Relaxed structures from a DFT study of N on O's site near the interface of SiO2 on the polar faces of GaN

They can include metastable forms and reference structures, such as a clean host or a free molecule. Learned potentials proposed many of the starting structures, and made any amorphous part.

A periodic cell (Ga158H12N151O145Si66, charge -1), relaxed in HSE06:
532
Lattice="11.0371 11.4701 0 -11.9201 11.4701 0 0.483 -0.349 25.1699" pbc="T T T"
N -9.174 8.863 0.445
N 2.305 8.861 0.441
N -3.02 7.218 0.509
N -3.462 18.69 0.515
N -6.887 11.127 0.614
N 4.593 11.127 0.614
N -2.098 4.196 0.706
N 3.224 5.744 0.72
N 0.119 6.492 0.723
N -6.068 8.024 0.695
N 5.411 8.024 0.697
N -2.54 15.668 0.702
N -5.673 16.363 0.748
N 5.805 16.363 0.749
N 2.781 17.216 0.721
N -0.323 17.965 0.723
N -0.77 9.576 0.825
N -3.761 10.364 0.849
N 1.448 11.943 0.849
N 0.567 14.952 0.85
N -1.211 21.048 0.834
N -1.168 1.202 0.916
N 1.008 3.48 0.857
N 7.718 10.365 0.857
N -10.031 11.943 0.855
N -1.61 12.673 0.907
N -4.726 13.408 0.902
N 6.754 13.408 0.907
N -7.812 14.202 0.971
N 3.667 14.203 0.968
Ga -7.406 9.36 1.228
Ga 4.072 9.361 1.226
Ga -3.467 5.447 1.268
Ga 1.881 7.075 1.27
Ga -1.224 7.748 1.257
Ga -4.281 8.558 1.329
Ga 7.197 8.559 1.334
Ga -10.45 10.101 1.325
Ga 1.028 10.101 1.317
Ga -3.908 16.917 1.269
Ga 1.439 18.545 1.272
Ga -1.666 19.219 1.263
Ga -2.504 2.446 1.445
Ga 2.762 4.006 1.441
Ga -0.357 4.752 1.369
Ga 4.997 6.214 1.377
Ga -5.164 11.596 1.392
Ga 6.314 11.596 1.397
Ga -8.203 12.365 1.364
Ga 3.275 12.366 1.36
Ga -2.946 13.916 1.438
Ga 2.32 15.477 1.438
Ga -0.798 16.223 1.366
Ga 4.555 17.684 1.377
Ga 0.562 1.715 1.507
Ga -2.025 10.902 1.492
Ga 9.454 10.902 1.502
Ga 0.12 13.186 1.498
Ga -6.043 14.668 1.529
Ga 5.435 14.668 1.53
N 1.895 7.056 3.248
N -1.232 7.784 3.24
N -7.391 9.327 3.224
N 4.088 9.327 3.221
N -1.673 19.255 3.248
N -0.336 4.732 3.322
N -3.424 5.505 3.255
N -6.496 6.266 3.314
N 4.983 6.266 3.314
N -4.293 8.544 3.277
N 7.186 8.545 3.283
N -10.459 10.079 3.284
N 1.019 10.079 3.274
N -5.173 11.6 3.345
N -8.245 12.369 3.338
N 3.234 12.37 3.332
N -0.777 16.205 3.317
N -3.866 16.977 3.255
N 1.454 18.526 3.252
N 0.58 1.686 3.424
N 2.763 3.987 3.371
N -2.065 10.855 3.41
N 9.415 10.854 3.422
N 6.307 11.6 3.351
N 0.138 13.158 3.413
N -2.973 13.92 3.385
N 8.507 13.918 3.393
N -6.057 14.672 3.438
N 5.422 14.671 3.44
N 2.322 15.458 3.367
Ga 0.116 6.532 3.905
Ga -2.976 7.27 3.937
Ga -6.067 8.058 3.927
Ga 5.409 8.059 3.927
Ga -9.133 8.824 3.935
Ga 2.344 8.825 3.931
Ga -0.74 9.549 3.942
Ga -0.325 18.001 3.909
Ga -3.417 18.74 3.942
Ga -1.194 1.179 4.029
Ga 0.996 3.484 4
Ga -2.108 4.251 3.966
Ga -5.167 5.007 3.983
Ga 3.212 5.78 3.951
Ga -3.846 10.324 3.969
Ga 7.632 10.323 3.976
Ga -6.937 11.088 3.966
Ga 4.539 11.088 3.964
Ga -10.012 11.855 3.971
Ga 1.465 11.856 3.962
Ga -1.636 12.65 4.019
Ga -4.734 13.38 4.009
Ga 6.744 13.38 4.014
Ga -7.84 14.16 4.007
Ga 3.637 14.16 4.005
Ga 0.554 14.954 3.995
Ga -2.548 15.721 3.962
Ga -5.608 16.477 3.983
Ga 2.771 17.249 3.953
Ga -1.181 21.019 3.952
N 0.994 3.466 5.928
N -2.112 4.249 5.913
N 3.225 5.767 5.893
N 0.124 6.525 5.871
N -2.978 7.28 5.895
N -6.056 8.053 5.894
N 5.421 8.054 5.894
N -9.131 8.831 5.893
N 2.347 8.831 5.886
N -0.734 9.558 5.886
N -3.848 10.325 5.916
N 7.632 10.326 5.927
N -6.936 11.093 5.924
N 4.542 11.092 5.922
N -10.028 11.854 5.92
N 1.451 11.854 5.906
N -4.752 13.389 5.937
N 6.729 13.39 5.945
N 3.631 14.168 5.95
N 0.552 14.939 5.919
N -2.552 15.723 5.906
N -5.619 16.477 5.926
N 5.859 16.477 5.925
N 2.783 17.236 5.895
N -0.318 17.995 5.877
N -3.418 18.751 5.9
N -1.175 21.029 5.901
N -1.639 12.639 5.955
N 9.842 12.636 5.971
N -7.846 14.168 5.952
Ga -0.334 4.736 6.53
Ga 1.902 7.044 6.504
Ga -1.212 7.795 6.534
Ga -2.067 10.822 6.536
Ga 9.412 10.82 6.547
Ga -2.985 13.928 6.527
Ga 8.494 13.926 6.538
Ga -0.775 16.201 6.536
Ga 1.461 18.51 6.507
Ga -1.652 19.261 6.54
Ga 0.593 1.676 6.567
Ga 2.748 3.999 6.558
Ga -3.43 5.514 6.592
Ga 4.981 6.275 6.573
Ga 7.183 8.549 6.572
Ga -4.292 8.553 6.571
Ga -7.368 9.313 6.575
Ga 4.105 9.313 6.573
Ga 1.009 10.086 6.569
Ga -5.164 11.602 6.569
Ga 6.309 11.602 6.568
Ga -8.27 12.366 6.557
Ga 3.202 12.366 6.555
Ga 0.15 13.146 6.559
Ga -6.063 14.69 6.557
Ga 5.411 14.691 6.556
Ga 2.3 15.466 6.561
Ga -3.869 16.981 6.594
Ga 4.538 17.745 6.574
Ga 0.572 21.552 6.576
N 1.923 7.046 8.427
N -3.009 13.932 8.441
N 1.482 18.514 8.431
N 0.605 1.666 8.52
N 2.715 4.01 8.495
N -0.342 4.712 8.469
N 4.985 6.272 8.533
N -1.221 7.793 8.479
N -4.283 8.558 8.53
N 7.192 8.555 8.533
N -7.353 9.314 8.545
N 4.119 9.313 8.543
N 1.009 10.093 8.529
N -2.047 10.807 8.468
N 9.432 10.806 8.493
N -5.154 11.608 8.518
N 6.32 11.607 8.519
N -8.278 12.37 8.505
N 3.198 12.37 8.497
N 0.165 13.137 8.496
N 8.477 13.922 8.462
N -6.079 14.699 8.5
N 5.399 14.699 8.498
N 2.266 15.477 8.496
N -0.782 16.178 8.474
N 4.544 17.741 8.533
N -1.66 19.264 8.49
N 0.572 21.559 8.549
N -3.451 5.507 8.551
N -3.892 16.98 8.553
Ga 0.154 6.521 8.996
Ga -1.655 12.645 8.998
Ga 9.824 12.64 9.009
Ga -0.287 17.98 9.002
Ga -2.11 4.221 9.125
Ga 2.316 8.802 9.142
Ga -6.927 11.133 9.122
Ga 4.539 11.131 9.117
Ga -4.75 13.418 9.13
Ga 6.717 13.418 9.127
Ga -7.871 14.199 9.061
Ga 3.601 14.196 9.056
Ga -2.552 15.683 9.132
Ga 1.892 20.262 9.14
Ga 0.973 3.459 9.184
Ga 3.209 5.776 9.175
Ga -2.97 7.284 9.193
Ga -6.015 8.025 9.206
Ga 5.452 8.027 9.206
Ga -0.738 9.549 9.202
Ga -3.792 10.346 9.175
Ga 7.669 10.339 9.163
Ga -10.013 11.863 9.225
Ga 1.45 11.867 9.231
Ga 0.522 14.907 9.211
Ga -5.659 16.454 9.239
Ga 5.818 16.453 9.241
Ga 2.767 17.236 9.176
Ga -3.414 18.751 9.198
Ga -1.174 21.007 9.207
N -1.705 12.671 10.838
N 0.219 6.51 10.86
N 9.79 12.65 10.884
N -7.936 14.23 10.943
N 3.545 14.227 10.937
N -0.223 17.985 10.865
N -2.126 4.203 11.06
N 3.221 5.768 11.096
N 2.347 8.81 11.081
N -3.726 10.37 11.108
N 7.739 10.368 11.108
N 4.536 11.146 11.097
N -6.942 11.151 11.099
N -4.798 13.428 11.072
N 6.681 13.425 11.071
N -2.572 15.678 11.066
N 2.782 17.231 11.096
N 1.935 20.27 11.085
N 0.893 3.425 11.201
N -2.973 7.264 11.169
N -5.992 8.049 11.221
N 5.471 8.058 11.223
N -0.695 9.47 11.201
N 1.492 11.875 11.238
N 0.447 14.88 11.215
N -5.709 16.428 11.25
N -3.419 18.743 11.172
N -1.13 20.951 11.245
N -9.99 11.873 11.277
N 5.773 16.422 11.252
Ga -7.344 9.341 11.463
Ga 4.097 9.341 11.461
Ga -0.379 4.841 11.6
Ga -1.131 7.61 11.632
Ga -0.816 16.295 11.6
Ga 0.434 1.57 11.69
Ga -1.909 10.943 11.737
Ga 9.538 10.904 11.665
Ga -5.102 11.628 11.692
Ga 6.35 11.629 11.686
Ga -8.168 12.515 11.722
Ga 3.279 12.506 11.687
Ga -2.98 13.864 11.665
Ga 8.477 13.883 11.652
Ga -6.197 14.585 11.714
Ga 5.269 14.584 11.722
Ga -1.577 19.054 11.666
Ga 2.712 4.001 11.781
Ga -3.461 5.45 11.766
Ga 1.886 7.015 11.773
Ga -0.059 12.988 11.83
Ga 2.254 15.454 11.78
Ga -3.902 16.913 11.767
Ga 1.45 18.464 11.773
Ga -4.197 8.636 11.88
Ga 7.261 8.621 11.876
Ga 1.041 10.078 11.939
Ga 0.656 21.499 11.913
Ga 4.907 6.27 11.953
Ga 4.467 17.736 11.952
O -0.844 6.022 13.054
O -1.301 17.52 13.051
N -0.851 11.775 13.161
O 10.528 11.806 13.168
O -7.041 13.53 13.203
O 4.444 13.538 13.201
H 2.713 3.93 13.311
H 1.689 6.917 13.289
H 2.3 15.413 13.31
H 1.231 18.418 13.287
O -5.295 11.295 13.426
O 6.221 11.34 13.434
O -2.981 13.471 13.431
O 8.525 13.476 13.417
O -3.288 5.295 13.556
O 1.552 9.71 13.633
O -3.743 16.801 13.56
O -4.07 8.955 13.672
O 7.396 8.964 13.666
O -9.993 9.769 13.659
O 4.786 6.386 13.781
O 4.336 17.856 13.779
Si -1.87 5.571 14.239
Si -2.043 12.391 14.216
Si 9.398 12.406 14.235
Si -2.322 17.061 14.243
Si -4.391 10.379 14.389
Si 7.082 10.382 14.385
O 8.514 11.132 14.727
O -2.993 11.15 14.75
Si -6.964 13.887 14.807
Si 4.508 13.9 14.803
O -5.87 15.1 14.9
O 5.612 15.106 14.893
O 2.705 19.538 14.939
O -1.342 4.252 14.986
O 3.163 8.053 14.981
Si -9.099 9.488 14.952
Si 2.4 9.475 14.954
O -7.938 10.628 14.987
O 3.565 10.615 14.983
O -1.783 15.748 14.983
Si 3.939 6.652 15.128
Si 3.478 18.131 15.116
O 2.831 5.462 15.322
O -1.861 6.818 15.272
O -8.418 14.363 15.331
O 3.059 14.386 15.328
O 2.361 16.95 15.311
O -2.312 18.311 15.277
O -0.884 1.679 15.455
O -1.387 13.169 15.494
O 0.979 3.501 15.695
O -5.369 10.24 15.696
O 6.127 10.267 15.702
O -6.499 12.659 15.734
O 4.97 12.672 15.736
O 0.525 14.973 15.692
Si -0.586 3.2 15.938
Si 2.495 4.006 15.931
Si -1.046 14.676 15.938
Si 2.035 15.489 15.921
O -4.108 5.826 16.041
Si -6.728 11.07 15.975
Si 4.752 11.082 15.978
O -4.541 17.282 16.054
Si -5.138 15.758 16.188
Si 6.337 15.771 16.177
O 1.517 9.577 16.292
O 1.065 21.034 16.298
Si -2.959 6.931 16.437
O 4.807 6.742 16.538
O -6.698 6.752 16.532
Si -3.403 18.397 16.451
O -3.293 8.504 16.669
O 8.173 8.5 16.688
O -4.017 14.74 16.727
O 7.463 14.752 16.715
O -0.99 9.862 16.863
O -1.439 21.323 16.868
O -6.281 15.885 17.334
O 5.194 15.896 17.323
O -1.128 3.325 17.478
O 2.633 4.096 17.517
Si -2.468 9.642 17.49
Si 0.485 9.589 17.5
Si 9.007 9.632 17.506
O -7.211 10.8 17.497
O 4.274 10.801 17.497
O -1.569 14.838 17.487
O 2.185 15.589 17.506
Si 0.037 21.051 17.51
O -3.387 10.955 17.697
O 8.098 10.956 17.703
Si 5.282 5.91 17.864
O -2.363 6.451 17.862
Si 4.831 17.39 17.854
O -2.801 17.922 17.875
Si -2.657 3.189 18.053
Si -3.09 14.661 18.06
O 0.529 8.165 18.298
O 0.083 19.631 18.31
O -10.586 10.788 18.528
O 0.902 10.789 18.526
O -4.876 6.419 18.688
O 6.607 6.412 18.702
O -3.327 13.276 18.841
O 8.132 13.278 18.835
Si 2.75 4.854 18.916
O 4.067 5.803 18.92
Si 2.308 16.327 18.913
O 3.625 17.278 18.919
O -2.108 9.19 19.012
O 9.373 9.19 19.026
Si -7.03 11.287 19.025
Si 4.446 11.281 19.029
Si -3.906 11.781 19.004
Si 7.57 11.778 19.01
O -3.117 4.351 19.096
Si -3.343 5.958 19.056
O -3.56 15.817 19.108
Si -3.779 17.423 19.069
O 1.463 5.794 19.192
O 5.984 11.738 19.187
O -5.495 11.751 19.176
O 1.023 17.265 19.209
O -7.929 12.616 19.277
O 3.552 12.612 19.279
Si 0.991 7.291 19.583
Si 0.553 18.762 19.597
O 2.462 15.111 19.945
O 2.898 3.646 19.959
O -7.447 10.043 20.008
O 4.026 10.036 20.006
Si -10.725 11.322 20.057
Si 0.753 11.32 20.053
O 2.267 8.031 20.239
O 1.832 19.508 20.241
O 1.649 1.389 20.28
O -3.324 11.072 20.348
O 1.21 12.856 20.282
Si -8.792 13.558 20.282
Si 2.687 13.556 20.28
O -2.877 6.613 20.448
Si -2.044 10.096 20.356
Si 9.437 10.099 20.369
O 8.16 11.078 20.354
O -0.781 11.092 20.48
O 10.7 11.094 20.491
O -3.312 18.084 20.459
O -0.247 7.123 20.639
O -0.683 18.6 20.655
Si -8.603 9.368 20.937
Si 2.868 9.361 20.934
O 1.678 10.447 21.042
O -9.795 10.453 21.043
Si -1.708 7.357 21.287
Si -2.146 18.829 21.298
O -1.991 8.942 21.47
O -2.432 20.415 21.482
O -7.958 13.653 21.659
O 3.521 13.656 21.658
O -6.571 11.514 22.355
O 4.913 11.516 22.352
O -8.233 8.928 22.463
O 3.244 8.922 22.459
O -1.828 6.757 22.814
Si -7.092 12.953 22.808
Si 4.389 12.953 22.805
O -2.265 18.232 22.825
O -5.747 8.965 23.422
O 5.728 8.966 23.423
O 4.934 4.5 23.5
O 1.136 7.649 23.522
O 4.491 15.972 23.502
O -0.859 16.079 23.549
O 0.696 19.122 23.523
O -1.685 2.242 23.622
O -3.112 4.418 23.643
O -0.418 4.606 23.55
O 2.339 5.048 23.567
O -5.886 13.725 23.573
O -2.125 13.714 23.617
O 5.593 13.726 23.572
O -3.553 15.889 23.64
O 1.896 16.521 23.567
O 1.121 1.183 23.747
O -4.503 6.573 23.661
O 6.977 6.574 23.664
O 0.68 12.651 23.739
O 4.277 6.924 23.817
O -3.158 8.643 23.832
O 8.317 8.645 23.839
Si 2.304 8.7 23.782
Ga -5.876 10.704 23.794
O -1.572 10.659 23.838
Ga 5.604 10.706 23.794
O 9.908 10.658 23.847
O -4.132 11.227 23.82
O 7.348 11.228 23.825
O 3.834 18.397 23.816
Si 1.863 20.174 23.785
Ga 0.775 5.901 23.935
Si -2.949 7.059 23.939
O -9.812 10.205 23.879
O 1.667 10.203 23.875
O 3.255 12.517 23.949
Ga 0.332 17.374 23.935
Si -3.391 18.531 23.946
O -8.226 12.521 23.953
Ga -5.313 15.483 23.968
Ga 6.164 15.484 23.969
Ga -0.623 0.898 24.113
Si -1.683 3.778 24.054
Si 3.785 5.394 24.096
Si -5.74 7.566 24.098
Si 5.739 7.567 24.099
Ga -1.065 12.369 24.105
Si -2.124 15.25 24.05
Si 3.342 16.866 24.096
Si -3.035 10.173 24.254
Si 8.444 10.174 24.262
Si -9.602 11.753 24.268
Si 1.877 11.752 24.262
H 1.501 3.073 25.005
H -0.343 9.347 24.981
H -4.274 13.023 25.048
H 1.061 14.549 24.999
H -0.784 20.82 24.99
H 7.209 13.023 25.053
H -7.25 13.867 25.127
H 4.231 13.869 25.124
